When MgSnSb2 in #160 (lattice fixed to that of MgSnBi2) is calculated with LDA, the mean Fermi velocity ⟨v$_F$⟩ is 3.351 10⁵ m/s.

When Ru is calculated with SCAN (remark: doubtful), the mean Fermi velocity ⟨v$_F$⟩ is 6.894 10⁵ m/s.

When L12 ScIn$_3$ is calculated with WC (remark: doubtful), the mean Fermi velocity ⟨v$_F$⟩ is 5.742 10⁵ m/s.

We ran PBEsol on Cd$_2$Bi in P6/mmm (same cell size and shape as In$_2$Bi) and found that its mean Fermi velocity ⟨v$_F$⟩ is 8.586 10⁵ m/s.

We ran PBEsol on Eu$_2$HgIn in Fm$\bar{3}$m and found that its mean Fermi velocity ⟨v$_F$⟩ is 2.600 10⁵ m/s and its maximum site-projected spin moment is 6.755 μB.

When ω-Ti is calculated with r2SCAN, the mean Fermi velocity ⟨v$_F$⟩ is 2.250 10⁵ m/s.

We ran revPBE on hcp Mg in P63/mmc (started as hcp) (remark: doubtful) and found that its mean Fermi velocity ⟨v$_F$⟩ is 9.086 10⁵ m/s.

We ran PBE on HgScPd2 in Fm-3m (remark: doubtful) and found that its mean Fermi velocity ⟨v$_F$⟩ is 5.971 10⁵ m/s.